DFT results

compound, symmetry, case, method, result
rhombohedral Ga2In5As2Sb5, No. 160, -, PET-OMat-S (machine-learned potential), shear modulus (Hill average) 20.68 GPa; Young's modulus (Hill average) 53.04 GPa; elastic constant C11 72.09 GPa; elastic constant C12 28.32 GPa; elastic constant C13 21.01 GPa; elastic constant C33 80.86 GPa
C12H9NOS2, P21/c, at 2 GPa, HSE06+D3, longest distance from N to its first shell of neighbours 1.436 Å; change in volume -11.97 %
monoclinic La2SiO5, No. 15, biaxially strained by -1.5% in the (001) plane, r2SCAN, "hole mass (harmonic mean over directions) 2.367 m_e; energy relative to the unstrained cell 2.768 meV/atom; mean in-plane stress, positive in tension -1.813 GPa"
monoclinic AuSb3O6, No. 10, -, WC, bulk modulus 89 GPa